Calculated properties

Crystal	Space group	Case	Functional	Remark	Result
aqueous conversion of [Ce(C2HO4)(H2O)8]³⁺ (capped square antiprismatic, singlet, ligand bound by 1 carboxyl O, protonated at carboxyl O) to [Ce(C2HO4)(H2O)7]³⁺ (capped square antiprismatic, singlet, ligand bound by 2 carboxyl O, protonated at carboxyl O)	-	balanced by liquid water; ligand, in any protonation state: oxalate	ωB97M-V/SMD//B3LYP-D4 with no outer waters	not checked against measurements	standard Gibbs energy difference (products − reactants) at 25 °C -20.4 kJ mol⁻¹
β-Ga₂O₃ (C2/m) with substitutional Bi_Ga at a concentration of 1.6×10²¹ cm⁻³ (4.17% of Ga sites)	-	periodic supercell, dopant charge state q = 0, site next to 6 O, undoped r2SCAN cell parameters, site point group m, SOC not included	DFT-r2SCAN	not checked against measurements; one dopant per cell can't show mixed charge states	number of free carriers per dopant atom in the host bands 0.00
gaseous AgCp	-	name: (cyclopentadienyl)silver	binary-encounter-Bethe (BEB) theory on G0W0 levels//ωB97X-D3(BJ)	not checked against measurements	⟨σ_ion v⟩ for Maxwellian electrons at kT_e = 2 eV 1.4e-15 m³/s; ⟨σ_ion v⟩ for Maxwellian electrons at kT_e = 3 eV 7.7e-15 m³/s; ⟨σ_ion v⟩ for Maxwellian electrons at kT_e = 5 eV 3.7e-14 m³/s; ⟨σ_ion v⟩ for Maxwellian electrons at kT_e = 10 eV 1.5e-13 m³/s
added Mo atom in organosilicate glass (SiCOH), methyl-to-silicon ratio 2:3	-	q = +1, cell-to-cell mean	PBEsol on r2SCAN geometries	not checked against measurements; the glass is a bond-switching model; a lower path may be missing	ΔE‡ for 10 Å migration from the lowest-energy site 1.56 eV
(111) face of bare aluminum	-	ordered monolayer of the carboxylic acid C8H8O2 (R-COOH → RCOO* + ½ H2, R = benzyl)	r2SCAN+rVV10 on rev-vdW-DF2 geometries	this kind of calculation missed its lab check	energetically most favorable coverage on a per-molecule basis (out of 3.63, 4.15 and 4.84) 3.63 molecules/nm²
Ge(111):F with one F per top Ge	-	etch step Br2(g) → Br (on a further Ge) + Br (on the site's own Ge), with the surface's Ge-Ge and Ge-Ge (the named bond) parted (the first reaction of Br2 near the Ge-Ge back bond of (*Ge)2GeF2; once the site has reacted with 1 F2), 1.25 nm² surface cell	transition-state theory on RPBE//r2SCAN+rVV10	r2SCAN+rVV10 missed its lab check on barriers; an adsorbed atom starts beneath the surface; another bond may react more easily	log10 of the pseudo-first-order rate constant in s⁻¹ per free site, from the gas at 1 Torr and 25 °C -22.0; log10 of the pseudo-first-order rate constant in s⁻¹ per free site, from the gas at 1 Torr and 250 °C -11.6; log10 of the pseudo-first-order rate constant in s⁻¹ per free site, from the gas at 1 Torr and 600 °C -6.0
amorphous ternary oxide containing gallium and zinc in a mole ratio of 1 to 5	-	H atom (of a hydroxyl; nearest O at 0.984 and 1.88 Å; its O has Zn at 1.97 Å (which has 4 O), Zn at 2.06 Å (3 O), Zn at 2.36 Å (5 O)) at interstitial H (charge -1; as a hydroxyl; nearest metals Zn at 2.5 Å, Zn at 2.6 Å, Zn at 2.7 Å, Zn at 2.8 Å and Zn at 2.9 Å)	DFT-r2SCAN	such values missed their lab check, which had only other elements; a learned potential made the glass; metals trap two of the electrons, and in HSE06 such forms are almost never as stable as charge +1; includes a lasting rearrangement of the glass	²H quadrupole coupling constant C_Q 0.238 MHz; η (EFG) 0.05
a-In–Ga–Zn–O with cation ratio In:Ga:Zn = 5:1:6	-	O atom (bonded to 2 In and 2 Zn; 3.46 Å from the defect) at an O vacancy with one H 3.3 Å away (charge -1; as H on metal; the missing O was bonded to 2 In and 2 Zn; the metals nearest to the vacant site are In at 1.6 Å, Zn at 1.8 Å, Zn at 2.0 Å, Zn at 2.3 Å and Zn at 3.6 Å)	LAK on r2SCAN geometries	such values missed their lab check; a learned potential made the glass; it may ionize in a larger cell; metals trap two of the electrons, and in HSE06 such forms are almost never as stable as charge +1	C_Q(¹⁷O) 3.40 MHz
4H-silicon carbide	-	defect pair of a C interstitial and a vanadium dopant on a Si site, 4H polytype, charge +2, spin 1/2, on the quasi-cubic site of Si, about Cs symmetry, nucleus: Si with 4 C at 1.87 to 1.90 Å, 4.09 Å from the atom with the most spin, mean of 2 alike	r2SCAN on HSE06 geometries	-	net unpaired spin inside the atomic Voronoi polyhedron 0.013 electrons
substrate-free Hf₀.₅Zr₀.₅O₂ film 5 cation layers thick, cut parallel to the (111) plane of the non-polar Pbcn crystal	-	orientation given in the axes of a 4.9 × 5.7 × 5.2 Å cell, Hf planes alternating with Zr planes, 1 HF per surface, in-plane cell area 48 Å²	r2SCAN+rVV10	not checked against measurements; it may have no barrier to the lower form; only metastable	surface stress along the 7.18 Å cell edge (tensile positive) 1.34 N/m; transverse surface stress (90° to the 7.18 Å cell axis, tensile > 0) 1.51 N/m; magnitude of the surface shear stress along the 7.18 Å cell edge 0.62 N/m
clean InP(110) slab	-	O atom (bonded to C, and to In of the surface; accepting an H bond from O) of intact adsorbed hexafluoroacetylacetone (enol), adsorption density 0.68 nm⁻²	PBEsol ΔSCF on r2SCAN+rVV10 geometries	not checked against measurements	core-level O 1s binding-energy shift relative to O bonded to C in gaseous Hhfac -2.80 eV
an extra K atom in amorphous Ta39Al14N47	-	relaxed from the largest voids, mean over sites	DFT-r2SCAN	a learned potential made the glass	Bader charge of K at the saddle point of the lowest-barrier hop 0.66 e; VB(K) at the TS of the lowest-Ea hop 14.7 Å³; atomic magnetic moment of K at the saddle of the minimum-barrier hop 0 μB; first-neighbor distance of K at the saddle of the hop with the lowest activation energy 2.47 Å
H interstitial near the Al₂O₃/4H-SiC(0001) interface	-	a-Al₂O₃ on 4H-SiC(000-1), C face, interface 2, 2.4 Å into the Al₂O₃, neighbours 1 O at q = +1, 2 Al at q = -1	DFT-r2SCAN	one site in one model; its depth differs with its charge; the same calculation in HSE06 missed its lab check	E(+1/-1) − EV in terms of the 4H-SiC valence band edge 1.32 eV
MgZnSe2	P-4m2	Ni on Zn's site, an ordered alloy, with the pure elements as reservoirs	DFT-HSE06	a hybrid suits this metal reservoir poorly; not checked against measurements	formation energy with the Fermi level at midgap 0.82 eV; lowest-formation-energy charge state at midgap 0.00 e; E_f(q = 0, EF = E_VBM) 0.82 eV; E_f(q = -1, EF = E_VBM) 3.06 eV
bilayer of GaSe-type Ga2SeTe (Se-Ga-Ga-Te from the bottom) on ZrSe2 in AbC AbbA stacking	-	stacking sequence read from the bottom up, capital letters denote anions, lattice-matched by strain	rev-vdW-DF2	not checked against measurements; rough, as the gap is nearly or fully closed	VBM energy with the top-side vacuum level set to zero -4.956 eV; CBM vs. vacuum (top surface) -4.910 eV
Ru(acac)2(CO)₂* → Ru(CH₃C(O)CHC(CH₂)O)(acac)(CO)₂* + H* (acac = acetylacetonate) on Ru(0001) with a preadsorbed C₂H₅ layer of 4.4 per nm²	-	1.59 nm² cell, acac: acetylacetonate	harmonic transition-state theory on rev-vdW-DF2	this method missed its lab check on clean surfaces' barriers; the layer rearranges into a higher form than its reference, and a lower one may exist; the search may have missed a lower arrangement of the layer; any barrier to entering the layer is left out; may be too fast, as any rise to the separated fragments isn't counted	common logarithm of the reaction probability per surface collision from the gas phase at 300 °C, layer blocking not included 0.0
amorphous Si3N4 with 4.3 NH2 and 4.3 NH per nm²	-	band of the antisymmetric N-H stretch of hydrogen-bonded NH2 bonded to Si (one mode per cell) at the reacting site after the step N-H* + HfCl4 → N-HfCl3* + HCl, 1.2 nm² cell	rev-vdW-DF2	one small patch, and a learned potential made the glass; the product may have lower forms	bond length averaged over the stretching bonds 1.017 Å
(110) surface of α-PdCl₂	-	ligand transfer Cl* + Hacac → acac* + HCl, which hands acac to a top Pd atom (originally bonded to 4 Cl), 1.55 nm² surface cell	r2SCAN+rVV10	the product has a lower form	ΔE_ZPE for the reaction, from isolated reactants to isolated products -0.17 eV
gaseous TiC8Cl3H17N2 in the saturated vapor over solid Ti2(iPr-amd)2Cl6	-	P21/c molecular crystal with 2 formula units in the primitive unit cell	PBE0-D4//rev-vdW-DF2	the same calculation in rev-vdW-DF2 missed its lab check on differences between like compounds; melting and decomposition are ignored; this method overstates metal-organics' vapor pressures, on average over tenfold	vapour-phase mole fraction at the temperature where the vapour pressure reaches 1 Torr 1
combined attack of H₃PO₄(aq) and H₃O⁺(aq) that cleaves the Si–N bond in silicon nitride modeled as the cluster Si(NHSiH₃)(OH)₂-NHSiH₃	-	reactants plus 3 explicit H2O, preformed etchant complex conc. 1 M, associative mechanism	r2SCAN-D4/SMD//B3LYP-D4	this method missed its lab check; the change with temperature is unreliable; ωB97M-V's Si-N barriers are far below those from measured etch rates	log10(k_Eyring/s⁻¹) per bond at 80 °C with 1 mol/L pre-associated etchant 6.8; log10(k_Eyring/s⁻¹) per bond at 160 °C with 1 mol/L pre-associated etchant 5.8
Si₀.₅Ge₀.₅(100)-2×1 capped with one Cl per dimer atom	-	etch step (*Ge)2(*GeCl)SiCl + Cl(g) → (*Ge)(*GeCl)SiCl2 + *Ge• (Cl• breaking the Si-Ge back bond, from the Si side), initial Si site coordination: 1 Cl at 2.04 Å + 3 Ge at 2.38/2.39/2.46 Å, A_cell = 1.22 nm²	r2SCAN+rVV10	this method missed its lab check on barriers; one random arrangement of the alloy; semilocal DFT tends to lower or remove radicals' barriers; the saddle may be that of another motion	reaction barrier with respect to the adsorbed reactant 0.03 eV
In-doped wurtzite CdS (P6₃mc) with In on 1.39% of the Cd sites (2.8×10²⁰ cm⁻³)	-	periodic impurity array (q = 0), undoped r2SCAN+rVV10 latt. params., w/o SOC	TASK on r2SCAN geometries	not checked against measurements	energy shift of the top of the valence band on doping, with the cores of the host atoms lined up -0.019 eV; retained spectral weight at the valence band maximum (VBM) 99 %; In-projected weight of the valence-band edge 0.0 %; CBM energy of the doped crystal relative to the pristine CBM, after alignment at the host cores -0.089 eV; retained spectral weight at the conduction band minimum (CBM) 95 %; In-projected weight of the conduction-band edge 4.6 %
OAT transition state for RhH(PF₃)₃ + N₂O giving RhH(O)(PF₃)₃ + N₂ in the gas phase	-	on the singlet surface	ωB97X-D3(BJ)	-	imaginary frequency magnitude 742 cm^-1; rhodium–nitrogen interatomic distance for the additional bond joining the reactants 3.93 Å; Mayer bond order of the additional Rh–N bond between the two reactants 0.12; Σq_Hirshfeld (atoms of reactant 1) 0.14 e
surface reaction Rh(acac)(CO)₂* → Rh(CH₃C(O)CHC(CH₂)O)(CO)₂* + H* on the Rh(211) surface carrying 5.6 preadsorbed CH₃ per square nanometre	-	1.78 nm² cell, acac: acetylacetonate	harmonic transition-state theory on rev-vdW-DF2	this method missed its lab check on clean surfaces' barriers; may be too fast, as any rise to the separated fragments isn't counted	log10 of the forward rate constant in s⁻¹ at 200 °C 8.0; log10 of the forward rate constant in s⁻¹ at 300 °C 8.7; log10 of the forward rate constant in s⁻¹ at 400 °C 9.3; common logarithm of the reaction probability per surface collision from the gas phase at 300 °C, layer blocking not included 0.0
Cl substituting for Al at the coincidence interface of Al3Sc(111) with N-terminated wurtzite AlN(000-1)	-	solute coverage 1 atom per 1.16 nm², 4:13 coincidence cell, 13.9° rotation, AlN strained 3.2% and 3.2%	RPBE	the same calculation in r2SCAN missed its lab check; an idealized interface, with no sites tried inside the AlN; the conductor would break within itself first; the fracture surfaces are metastable; includes a transfer of charge that parted faces wouldn't have	Rice-Wang embrittlement energy per solute atom, signed negative for embrittlers and positive for cohesion enhancers, solute ending up on the AlN fracture surface -0.45 eV
[Ru(C₃H₄N₂)₂(H₂O)₄]2+ (solvent: water)	-	octahedral, singlet, ligand bound by 2 ring N, protonated at ring N ×2; ligand, in any protonation state: imidazole	B3LYP-D4/C-PCM with no outer waters	-	harmonic wavenumber of the highest-frequency mode 3813 cm^-1
beta-gallium(III) oxide	C2/m, monoclinic	Li_Ga-Be_Ga associate, charge 0, spin 1/2, on the Ga site with 4 O at a mean 1.84 Å and the Ga site with 4 O at a mean 1.84 Å, about C1 symmetry, nucleus: Ga with 6 O at 1.94 to 2.09 Å, 3.23 Å from the atom with the most spin	DD-PBE0 on HSE06 geometries	-	⁶⁹Ga quadrupole coupling constant -20.4 MHz; net unpaired spin inside the atomic Voronoi polyhedron -0.003 electrons
aniline adsorbed on fluorinated hexagonal La2O3(0001), with 15.0 F per nm²	-	molecularly adsorbed at 0.83 per nm²	r2SCAN+rVV10	one of several forms of this termination; the surface is metastable, as it has a lower form	energy cost of deforming the surface to its adsorbed geometry 0.16 eV; energy cost of distorting the adsorbate from its free geometry to its adsorbed geometry 0.02 eV; adsorbate-surface interaction energy relative to the deformed fragments -1.39 eV; non-local van der Waals contribution to the adsorption energy -0.45 eV
amorphous ternary oxide containing indium and zinc in a mole ratio of 2 to 1	-	O atom (bonded to 3 In and 1 Zn; 3.88 Å from the defect) at an O vacancy (charge +2; the missing O was bonded to 2 In and 1 Zn; nearest metals In at 2.1 Å, Zn at 2.4 Å, In at 3.0 Å, Zn at 3.0 Å and In at 3.2 Å)	DFT-r2SCAN	such values missed their lab check; a learned potential made the glass; includes a lasting rearrangement of the glass	C_Q(¹⁷O) 1.84 MHz; η (EFG) 0.70
amorphous Ga-Zn oxide (Ga:Zn = 5:1)	-	Ga atom (bonded to 5 O; 2.56 Å from the defect) at an O vacancy (charge +2; the missing O was bonded to 3 Ga; nearest metals Ga at 2.2 Å, Ga at 2.5 Å, Ga at 2.6 Å, Ga at 3.1 Å and Zn at 3.1 Å)	LAK on r2SCAN geometries	such values missed their lab check; a learned potential made the glass	nuclear quadrupole coupling constant C_Q of ⁷¹Ga 20.8 MHz
boundary diffusion of N in fcc Cu along the Σ11 (113)[1-10] symmetric tilt boundary	-	-	DFT-PBEsol	the same calculation in r2SCAN missed its lab check	energy barrier for interstitial nitrogen migration parallel to [1-10] 1.01 eV; energy barrier for interstitial nitrogen migration parallel to [33-2] 1.26 eV
the reactant complex of the gas-phase oxidative addition Cu(hfac) + SiH2Cl2 → CuH(SiHCl2)(hfac)	-	singlet; hfac: hexafluoroacetylacetonate	PW6B95-D3(BJ)//ωB97X-D3(BJ)	not checked against measurements	298 K enthalpy referenced to the isolated reactants -70.0 kJ mol⁻¹